Calculated properties

## Cu2Al3 (P-3m1), free-standing 0.61 nm diameter [0001] nanowire, 10 atoms per repeat, as Al6Cu4, 300 K, current along the wire
PBEsol on rescaled r2SCAN geometries results
remark: not checked against measurements; partly reconstructed from the ideal cut; gapped, so only thermal carriers conduct and the value is very unsure
ballistic Landauer conductance: 0.0508 G₀
Sharvin conductance per unit cross section GSh/A: 0.0135 ×10¹⁵ S/m²
specific ballistic conductance (G/A) divided by its bulk value: 0.0236
bulk-normalized conductivity (CRTA, same τ as bulk): 0.0078